{"compound": "CBiO3", "space_group": "R-3m, no. 166", "system": "sheet, 2 monolayers", "method": "rev-vdW-DF2", "IP [eV]": 5.54}